Computed values

r2SCAN run on B₅AlP₅As [P3m1], uniaxial strain ε = -1.5% along [11-20] finished: volume = 13.1 Å³/atom
r2SCAN run on Cu2B2S3Se [Pc], -3% uniaxial strain along [100] finished: volume = 14.5 Å³/atom
PET-OMat-S (machine-learned potential) run on Pt₆Rh₂CoSc₃ [C2/m] finished: volume = 15.6 Å³/atom
HSE06 run on LiRb₂AsF₆ [Fm-3m], uniaxial strain ε = -2.4% along [001] finished: volume = 15.0 Å³/atom
r2SCAN run on Os₃Mo [Pmmn], +0.75% biaxial strain parallel to (100) finished: volume = 14.5 Å³/atom
HSE06 run on NbCu4 [R-3m] finished: volume = 13.5 Å³/atom
r²SCAN+D3(BJ)-ATM run on Zr2TaC2 [C2/c] finished: volume = 14.7 Å³/atom
r2SCAN run on MoCr₂WTi₂ [C2/m] finished: volume = 15.1 Å³/atom
PET-OMat-S (machine-learned potential) run on IrAg2Ni [I4/mmm] finished: volume = 15.2 Å³/atom
MACE-MPA-0 (machine-learned potential) run on AuAgFe₄Y₆ [I4/mmm] finished: volume = 21.4 Å³/atom
r2SCAN run on Ca2LaAuSe4 [Cmmm] finished: volume = 26.6 Å³/atom
SevenNet-0 (machine-learned potential) run on Al₂YLaO₆ [Imm2], P = 3 GPa finished: volume = 10.6 Å³/atom